| crystal | space group | system | functional | remark | result |
|---|---|---|---|---|---|
| wolframite-type scandium orthoniobate | - | magnesium atom occupying a scandium lattice site, optimal growth conditions for forming the defect | r²SCAN with HSE06 band edges | further charges may be stable | formation energy at the VBM for charge state +2 0.43 eV |
| Co2FePd6 | C2/m, No. 12 | - | r²SCAN + spin-orbit coupling | - | Fe orbital magnetic moment (spin quantization axis along b) 0.054 μB; Fe orbital moment for magnetization along [1 0 −4] 0.051 μB; Co orbital moment for magnetization along [1 0 −4] 0.078 μB |
| AuPtZr2 | P21/m, No. 11 | 197Au Mössbauer parameters | DFT-r2SCAN | - | Au quadrupole splitting 3.00 mm/s; Vzz(Au) 27.7 ×10²¹ V/m²; η of the EFG at Au 0.36 |
| La2NiRhSn4 | Amm2, No. 38 | - | DFT-r2SCAN | - | ratio of bulk to shear moduli (K/G) 2.65; longitudinal sound velocity 4.03 km/s; speed of sound (transverse waves) 2.02 km/s; average sound velocity 2.27 km/s |
| theta-aluminum(III) oxide | - | vacancy-silicon pair (V(O)–Si(Al)) | DFT-r2SCAN | - | binding energy (Si(Al)⁺¹ + V(O)⁰ ⇌ (Si(Al)-V(O))⁺¹, > 0 is attractive) 0.46 eV; binding energy (Si(Al)⁰ + V(O)⁰ ⇌ (Si(Al)-V(O))⁰, > 0 is attractive) 1.20 eV; binding energy (Si(Al)⁻¹ + V(O)⁰ ⇌ (Si(Al)-V(O))⁻¹, > 0 is attractive) 1.32 eV |
| Ag5CuF8 | I-4, No. 82 | - | DFT-r2SCAN | - | vibrational free energy at 200 K 5 meV per atom |
| wurtzite gallium mononitride | - | antisite gallium on the nitrogen sublattice | r²SCAN with HSE06 band edges | - | unpaired-spin count for q = +2 2 |
| Ce3Os | Pnma, No. 62 | - | DFT-r2SCAN | - | Vzz(Os) 32.8 ×10²¹ V/m²; η of the EFG at Os 0.10; Os quadrupolar coupling constant CQ (absolute value) 682 MHz; highest Os NQR frequency 341 MHz |